C₁₄H₁₀In₂Cl₄O₄ (P1̄)
functional: vdW-DF3-opt2
V/N: 12.7 Å³/atom

lanthanum hexaboride (Pm3̄m)
functional: HISS
mean density of states in a window of roughly ±0.4 eV centred on EF: 0.106 states/eV per atom

Mo₃Mg (Pm3̄n)
functional: PET-OMat-S (machine-learned potential)
E_form: 0.33 eV atom⁻¹

MnIr₄CuGa₂ (P4/mmm)
functional: PET-OMat-S (machine-learned potential)
remark: not the ground state
elastic stiffness constant C44: 126.6 GPa
Voigt-Reuss-Hill Poisson ratio ν_VRH: 0.325
polycrystalline longitudinal sound velocity: 4.750 km s⁻¹
transverse sound velocity vt of the polycrystalline aggregate: 2.419 km s⁻¹
Debye temperature derived from elastic moduli: 336.5 K

ScCu₂Zn (Pm3̄m)
functional: GGA-PBEsol
mean density of states in a window of roughly ±0.4 eV centred on EF: 0.556 states/eV per atom
energy relative to the Fm3̄m ordering: 65.37 meV per atom

Mo5Ni2 (C2/m)
functional: optB88-vdW
remark: doubtful: it includes the strain energy of another functional's geometry
E_form: 0.17 eV atom⁻¹

Ni2GeSi (P21/m), -2% biaxial strain in the (001) plane
functional: r²SCAN
longest Si bond length in the first coordination shell: 2.360 Å
εzz (z normal to the (001) plane): 2.083 %

Ru3CoPt2Ni2 (Pmmm)
functional: PET-OMat-S (machine-learned potential)
bulk modulus: 229 GPa

Y₂SeO₆ (I4̄2m)
functional: r²SCAN
V/N: 13.5 Å³/atom

Ba₂ZnO₂Cl₂ (C2/m)
functional: HSE
D_calc: 4.468 g/cm³
mean nearest-neighbour (NN) spacing: 2.419 Å
b-axis length: 4.167 Å
c-axis length: 7.873 Å
angle between the a and c axes of the conventional cell: 120.8 degrees

HfSn₃S₆Se₂ (P3m1)
functional: r²SCAN0
computed energy gap: 2.06 eV

CdTiVO₄ (Cm)
functional: GGA-PBEsol
magnetic moment: 0.31 Bohr magnetons per atom

Nb₂WTiO₈ (Cmmm)
functional: optB86b-vdW
V/N: 11.4 Å³/atom

Rb₂CuNiCl₆ (P3̄m1)
functional: LDA
computed energy gap: 0.00 eV

V₆Cr₅Ga (Immm)
functional: GGA-PBEsol
V/N: 12.2 Å³/atom

SnGe3S2Te2 (R-3m)
functional: r²SCAN
V/N: 24.2 Å³/atom

NaBiSTe (R3m)
functional: WC
V/N: 27.8 Å³/atom

ZrFeH (Pmma)
functional: HSE
remark: doubtful: it includes the strain energy of another functional's geometry
E_form: -0.15 eV atom⁻¹

HfSnO₄ (P4̄m2), at a pressure of 12 GPa
functional: GW (G0W0@PBE)
computed min. direct gap: 3.756 eV

IrCo₃CuAl₃ (P4mm)
functional: MACE-MPA-0 (machine-learned potential)
minimum optical phonon frequency ω_min at the Γ point (imaginary modes negative): 85.16 cm⁻¹

In2TeSe (P63mc)
functional: HSE06+D3
V/N: 33.3 Å³/atom

selenium(VI) oxide (P4̄2₁c), at a pressure of 2 GPa
functional: GW (G0W0@r²SCAN)
computed energy gap: 5.28 eV

ordered Si₀.₅Sn₀.₅ (P3m1)
functional: GGA-PBEsol
optical transition energy (median): 3.031 eV

Sc₄RhAu₂Ga (R3̄m)
functional: GGA-PBEsol
remark: without LO-TO splitting
highest Γ-point phonon frequency: 238 cm⁻¹

yttrium monocarbide (F4̄3m)
functional: HSE
computed energy gap: 0.00 eV

ordered In₀.₈₇₅Ga₀.₁₂₅As₀.₅P₀.₅ (Pm)
functional: SG4
remark: doubtful: it includes the strain energy of another functional's geometry
E_form: -0.15 eV atom⁻¹

Sr₃AsClBr₂ (P4/mmm)
functional: MACE-MPA-0 (machine-learned potential)
remark: without LO-TO splitting
highest Γ-point phonon frequency: 153 cm⁻¹

Y₄As₃Bi (Cmmm)
functional: optB86b-vdW
mean density of states in a window of roughly ±0.2 eV centred on EF: 0.122 states/eV per atom

Fe5Co2Ni5 (C2/m), +2.25% shear strain between [010] and [001]
functional: r²SCAN
computed energy gap: 0.00 eV

AgPbOBr (P4/nmm), at 2 GPa
functional: HSE
computed energy gap: 1.33 eV

Pb₂Si₃O₈ (C2/m)
functional: GGA-PBEsol
average electron effective mass: 1.04 m_0

MgCd3S2Se2 (R3m)
functional: GGA-PBEsol
Debye temperature derived from elastic moduli: 211.6 K